Simulation summary

* TiNb3Co4 (space group P4/mmm), -2% biaxial strain in the (001) plane: MACE-MPA-0 (machine-learned potential) (remark: doubtful: it relaxed to a cell whose proportions differ from the given one's by over 8%) energy relative to the unstrained cell 7.945 meV/atom, mean in-plane stress, positive in tension -3.817 GPa
* Mg2Zn2SSe3 (space group P3m1, No. 156), +1% biaxial strain in the (0001) plane, other dimensions held: DFT-PBEsol energy relative to the unstrained cell 1.730 meV/atom, mean in-plane stress, positive in tension 1.287 GPa
* Ag4FCl3 (space group P4/mmm, No. 123), +0.5% biaxial strain in the (110) plane: SevenNet-0 (machine-learned potential) energy relative to the unstrained cell 0.052 meV/atom, mean in-plane stress, positive in tension 0.076 GPa
* In4PAs2Sb (space group Pmm2, No. 25), -2.4% biaxial strain in the (001) plane: PET-OMat-S (machine-learned potential) energy relative to the unstrained cell 7.390 meV/atom, mean in-plane stress, positive in tension -1.643 GPa
* VHfTaC3 (space group P3m1, No. 156), +1.5% biaxial strain in the (0001) plane, other dimensions held: PET-OMAD-S (machine-learned potential) energy relative to the unstrained cell 9.264 meV/atom, mean in-plane stress, positive in tension 9.107 GPa
* C (space group Fd-3m), +1.5% biaxial strain in the (111) plane: DFT-PBE energy relative to the unstrained cell 9.311 meV/atom, mean in-plane stress, positive in tension 17.28 GPa
* Co4AlSiO8 (space group F-43m), -1.2% uniaxial strain along [111]: PET-OMat-S (machine-learned potential) energy relative to the unstrained cell 0.960 meV/atom, uniaxial stress, positive in tension -2.695 GPa
* Cd2STe (space group P3m1, No. 156), +4.5% biaxial strain in the (0001) plane, other dimensions held: DFT-PBEsol energy relative to the unstrained cell 34.88 meV/atom, mean in-plane stress, positive in tension 4.021 GPa
* NiAuSn8 (space group C222), +2% biaxial strain in the (001) plane: DFT (LDA) (remark: doubtful) energy relative to the unstrained cell 7.627 meV/atom
* Na2Ni2CS (space group P4mm), +2% biaxial strain in the (001) plane: PET-MAD-S 1.6 (machine-learned potential) (remark: doubtful: it relaxed to a cell whose proportions differ from the given one's by over 8%) energy relative to the unstrained cell 5.656 meV/atom, mean in-plane stress, positive in tension 2.364 GPa
* Fe2S3 (space group R-3c, No. 167), +1.5% uniaxial strain along [0001]: DFT-PBE energy relative to the unstrained cell 1.780 meV/atom, uniaxial stress, positive in tension 2.415 GPa
* PdAuAg6 (space group P4/mmm, No. 123), -2.4% biaxial strain in the (001) plane, other dimensions held: MACE-MPA-0 (machine-learned potential) energy relative to the unstrained cell 14.23 meV/atom, mean in-plane stress, positive in tension -5.828 GPa
* Zn3STe2 (space group C222), +1.2% biaxial strain in the (001) plane: Stillinger-Weber (force field) energy relative to the unstrained cell 2.246 meV/atom, mean in-plane stress, positive in tension 1.151 GPa
* gamma-GaSe, +1.6% biaxial strain in the (0001) plane: vdW-DF energy relative to the unstrained cell 3.729 meV/atom, mean in-plane stress, positive in tension 1.234 GPa
* Ga2Al4PAs5 (space group P3m1, No. 156), +1.2% shear strain between [0001] and [1-100]: PBEsol+D3(BJ) energy relative to the unstrained cell 0.317 meV/atom, shear stress 0.385 GPa
* ZrTiH2 (space group Pmmm), +1% biaxial strain in the (010) plane: PET-OMAD-S (machine-learned potential) energy relative to the unstrained cell 1.051 meV/atom, mean in-plane stress, positive in tension 1.504 GPa